First-principles data

monoclinic HfO2 in P21/c, interstitial W, net spin 0 μB at charge +6 and 1 μB at charge +5 by DFT-HSE06 (remark: an unsure charge correction; the host also self-traps holes; such energies were too low in their lab check) => vertical excitation energy from the VBM to the defect level, initial charge state +6 1.92 eV